We ran PET-OMAD-S (machine-learned potential) on a neutral Ge vacancy in Hf3Ge2 (space group P4/mbm) (40-atom cell, Ge-rich) and found that its formation enthalpy is 3.0 eV.